Simulation summary

r2SCAN predicts that CuSi2P3 in Imm2 (at 6 GPa) has a lowest Γ-point phonon frequency excluding acoustic modes (imaginary reported as negative) of 90.14 1/cm, a mean κ_lat (T = 300 K) of 35.17 W/(m K) and a mean κ_lat of the monoisotopic crystal at T = 300 K of 35.80 W/(m K). r2SCAN predicts that Mg4ZnO5 in I4/mmm (-1.2% biaxial strain in the (001) plane) has a total energy per atom referenced to zero strain of 3.135 meV per atom and a half-trace of the in-plane stress tensor (compression negative) of -4.360 GPa. r²SCAN+rVV10 gives TaMoIr2 intermetallic in I-4m2 a density of electronic states g(E) within roughly 0.2 eV on either side of the Fermi level of 0.827 states/eV per atom and a mean Fermi speed of 4.135 10⁵ m/s. HSE06 predicts that Sn4AsI5 in C2/m has a computed band gap of 0.67 eV.